Calculated properties

According to r2SCAN0, LuNi in Pnma has an a of 6.936 Å, a cell length b of 4.040 Å and a length of lattice vector c of 5.297 Å. According to r²SCAN, nickel (Ni) has a compressional wave velocity v_p of 6.27 km s⁻¹, a transverse speed of sound of 3.42 km s⁻¹ and a θ_Debye of 513 K. As measured, it has a longitudinal speed of sound of 5850 m/s, a transverse speed of sound of 2.99 km/s (polycrystal, unmagnetized) and a Debye temperature of 390 K (fcc). At the PBE+D3 level, chromic fluoride (CrF₃) in R3̄c, #167 (remark: D3 may have made this false) shows a local spin moment on Cr of 2.32 μB. When it is measured, the ordered moment is 3 μB (for Cr, 4.2 K). At the RPBE level, potassium vanadium trioxide (KVO₃) in Pbcm, #57 (remark: of the electrons alone, at long wavelengths) shows a RI of 1.71 and a Δn of 0.160. As measured, it has a refractive index of 1.842 (at 589 nm, middle principal value) and a size of the birefringence of 0.142.